First-principles data

Calculations on (Zn, Ta) co-doped layered hexagonal GaN with 16.7% Zn and 8.33% Ta on the cation sites, layers held flat (zero stress, one Ga₃₆Zn₈Ta₄N₄₈ special quasirandom structure (SQS)) with HSE06 on r2SCAN+rVV10 geometries (remark: not checked against measurements) yield an energy difference from the wurtzite phase, E − E_wurtzite of 375.0 meV per formula unit.

With r2SCAN+rVV10, we obtain for the reaction HfCp(NMe2)3 → C11H22HfN3* + H* (by C-H scission; HfCp(NMe2)3 = (cyclopentadienyl)tris(dimethylamido)hafnium) at a full inhibitor layer of iodoethane (bound by EtI → C2H4* + I* + ½ H2; 2.7 per nm²) on bare W(110) (1.48 nm² cell) (remark: not checked against measurements; an unconfirmed saddle; the inhibitors move aside, over an unknown barrier) an apparent barrier (transition state vs. separated reactants) of 0.08 eV, an energy barrier with respect to the adsorbed state of 0.85 eV and an ETS(inhibited) − ETS(uninhibited), each at its best site of 3.29 eV.

Calculations on a substitutional P dopant in Ge (optimal growth conditions for doping, P at -0.05 eV and Ge at 0 eV on a chemical-potential scale where the pure elements are 0) with r2SCAN with HSE06 band edges + a hydrogenic model with r2SCAN's band mass (remark: an unsure finite-size correction; not converged with the cell's size; not checked against measurements) yield a formation energy at the VBM for charge state 0 of 0.90 eV.

With r2SCAN+rVV10, we obtain for polar orthorhombic (space group No. 29) HfO₂ with Zr on 50% of cation sites, the dopants arranged to fill adjacent cation planes normal to c in turn (stress-free Hf₁₆Zr₁₆O₆₄ supercell, uniform ferroelectric switching through the tetragonal phase) a mean distance moved by the anions relative to the cations of 0.573 Å and an average dynamical charge per anion along the switching path of -1.96 e.

Calculations on tricarbonyl(2,3-dimethylbutadiene)ruthenium adsorbed on bare Co(0001) slab (supercell area of 0.84 nm²) with RPBE//r2SCAN+rVV10 (remark: not checked against measurements) yield an E_ads of the molecule (negative = bound) of 0.07 eV.

Calculations on the gas-phase dissociative electron attachment e⁻ + Sn(OtBu)4 → Sn(OtBu)3 + OtBu⁻ with r2SCAN-D4//ωB97X-D3(BJ) (remark: not checked against measurements) yield a thermochemical threshold at 0 K of 1.34 eV.

With transition-state theory on ωB97M-V//r2SCAN+rVV10, we obtain for the ligand transfer F* + NbCl5 → Cl* + NbFCl4, which hands Cl to a top Hf atom (originally bonded to 5 F and 1 O) on amorphous HfO2 with 6.7 F per nm² (1.19 nm² cell) (remark: r2SCAN+rVV10 missed its lab check on barriers; a higher saddle may lie on the way; a lower path may exist; one patch of a glass that a learned potential made; the barrier may be largely the molecule's release from another site; the products lie above the transition state; the surface is metastable, as it has a lower form) a log10 of the first-order rate constant in s⁻¹ for reaction of the adsorbed reactant at 150 °C of 2.7, a log10 of the first-order rate constant in s⁻¹ for reaction of the adsorbed reactant at 250 °C of 4.6 and a log10 of the first-order rate constant in s⁻¹ for reaction of the adsorbed reactant at 350 °C of 6.0.

Calculations on NaAuIn₂ (space group No. 63) (crystal structure from r2SCAN, cell edges a, c, b in order of increasing length) with r2SCAN + Boltzmann transport with a constant mean free path (remark: not checked against measurements) yield a relative resistivity change in a transverse magnetic field (orbital effect, averaged over three axes, B times mean free path of 100 T nm) of 2.8 %, a relative resistivity change in a transverse magnetic field (orbital effect, averaged over three axes, B times mean free path of 1000 T nm) of 57 %, a longitudinal orbital magnetoresistance Δρ/ρ at Bℓ = 100 T nm, averaged over three axes of 1.4 % and a longitudinal orbital magnetoresistance Δρ/ρ at Bℓ = 1000 T nm, averaged over three axes of 28 %.

With PBEsol on r2SCAN geometries, we obtain for an excess Cu atom dissolved in methylated organosilicate (SiCOH), one –CH3 per Si (defect charge +1, ensemble average over cells) (remark: not checked against measurements; the glass is a bond-switching model; a saddle is unconfirmed) a diffusion barrier for 10 Å of travel starting at the global-minimum site of 0.93 eV.

Calculations on a substitutional Fe impurity at the Ga site in β-Ga₂O₃ (space group No. 12) (4i Wyckoff site, 6 O neighbours, mean distance 2.00 Å) with DD-RSH-CAM (remark: a further charge may be stable; this method missed its lab check) yield a minimum stable charge q_min of -1 e.

With optB88-vdW//rev-vdW-DF2, we obtain for the reaction Mo(OH)* + H* → Mo* + H2O* on Mo/Si-terminated tetragonal MoSi2(110) (remark: this method puts whole depositions too far uphill) a reaction energy with each species adsorbed separately of 1.05 eV.

Calculations on an In atom (bonded to 6 O at 2.11 to 2.40 Å) in a-InZnO (In:Zn = 2:1) (no defects, quench #2) with r2SCAN with semicore states (remark: such values missed their lab check, which had only other elements; a learned potential made the glass) yield a C_Q(¹¹⁵In) of -201 MHz.